Simulation summary

Fe-Co-Pt-Ni compound Fe₂Co₂PtNi (Amm2)
functional: DFT-PBE
remark: doubtful: it includes the strain energy of another functional's geometry
formation energy: -0.07 eV/atom

GeO₆Si₂ (C222)
functional: DFT-r2SCAN
remark: doubtful: it includes the strain energy of another functional's geometry
formation energy: -2.58 eV/atom

NbW3 (Cmmm)
functional: PET-OMat-S (machine-learned potential)
formation energy: -0.04 eV/atom

GeO₈Si₂Sn (P1)
functional: BLYP
formation energy: -1.99 eV/atom

HfS₅SeSn₂ (Cm)
functional: rev-vdW-DF2
formation energy: -0.83 eV/atom

ordered Ga₀.₂₅Al₀.₇₅P (Cc)
functional: DFT-r2SCAN
formation energy: -0.69 eV/atom

iron titanium sulfide (FeTi₂S₄) (C2/m)
functional: RPBE
remark: doubtful: it includes the strain energy of another functional's geometry
formation energy: -0.93 eV/atom

PtS₅SeSn₂ (P3m1)
functional: DFT-r2SCAN
remark: doubtful: it includes the strain energy of another functional's geometry
formation energy: -0.46 eV/atom

GeSb₂Se₂Te₂ (R3m)
functional: PET-OMat-S (machine-learned potential)
remark: doubtful: it includes the strain energy of another functional's geometry
formation energy: -0.14 eV/atom

Ru-Ni-Cu compound RuNiCu₃ (I4mm)
functional: DFT (LDA)
remark: doubtful: it includes the strain energy of another functional's geometry
formation energy: 0.20 eV/atom

CHf₂N₃Ti₂ (R3m)
functional: PET-OMat-S (machine-learned potential)
formation energy: -1.58 eV/atom

LaLu3N4 (Pm-3m)
functional: PET-OMat-S+D3(BJ) (machine-learned potential)
formation energy: -1.80 eV/atom

PTe₂Ti₂ (R3̄m), sheet, number of layers: 1
functional: optB88-vdW
formation energy: -0.89 eV/atom

rutile-type ZrO2 (P42/mnm)
functional: SevenNet-l3i5 (machine-learned potential)
formation energy: -3.29 eV/atom
experimental value: ZrO2 (monoclinic, P21/c): formation enthalpy = -1100.6 kJ/mol (298 K)

lanthanum yttrium lutetium oxide (La₂YLuO₆) (Cm)
functional: DFT-PBE
formation energy: -3.48 eV/atom

Hf₂SSe₅Zr (Cm)
functional: rev-vdW-DF2
formation energy: -1.41 eV/atom

scandium tantalum niobium oxide (Sc₂TaNbO₈) (P2)
functional: DFT-PBE
remark: doubtful: it includes the strain energy of another functional's geometry
formation energy: -3.13 eV/atom

Ru-Rh-Co compound Ru₂Rh₃Co₃ (P3m1)
functional: PET-OMat-S (machine-learned potential)
formation energy: 0.07 eV/atom

α-GaO₄P
functional: DFT-r2SCAN
formation energy: -2.31 eV/atom
experimental value: formation enthalpy = -1413 kJ/mol (trigonal)

yttrium scandium nitride (YSc₂N₃) (P3̄m1)
functional: MACE-MPA-0 (machine-learned potential)
formation energy: -1.84 eV/atom

CdMg₂Se₂Te₂Zn (Cmm2)
functional: PET-OMAD-S+D3(BJ) (machine-learned potential)
formation energy: -0.66 eV/atom

C₂MoSi (P3m1)
functional: DFT-r2SCAN
formation energy: 0.21 eV/atom

ordered Ge₀.₂₅Si₀.₇₅C (P3m1)
functional: DFT-PBE
formation energy: 0.04 eV/atom

Zr3CN2 (P21/m)
functional: DFT-PBEsol
formation energy: -1.66 eV/atom